Calculated properties

- hexagonal Ba2NiSi3 (space group P-62m, hexagonal): DFT-r2SCAN reflectance (λ = 450 nm) 37 %, reflectance (λ = 550 nm) 35 %, reflectance (λ = 633 nm) 34 %, reflectance (λ = 650 nm) 35 %
- orthorhombic NiIrSi (space group Pnma, orthorhombic): DFT-r2SCAN reflectance (λ = 450 nm) 51 %, reflectance (λ = 550 nm) 53 %, reflectance (λ = 633 nm) 58 %, reflectance (λ = 650 nm) 58 %
- tetragonal Ni2PtGa (space group P4/mmm, tetragonal): DFT-r2SCAN reflectance (λ = 450 nm) 62 %, reflectance (λ = 550 nm) 65 %, reflectance (λ = 633 nm) 67 %, reflectance (λ = 650 nm) 67 %
- Sr4Pt4Si (space group P42/n): DFT-r2SCAN reflectance (λ = 450 nm) 41 %, reflectance (λ = 550 nm) 49 %, reflectance (λ = 633 nm) 50 %, reflectance (λ = 650 nm) 51 %